According to DFT-LDA, Ir4MgCd2Si (space group Amm2) (remark: doubtful: it includes the strain energy of another functional's geometry) has a formation energy per atom of -0.16 eV per atom.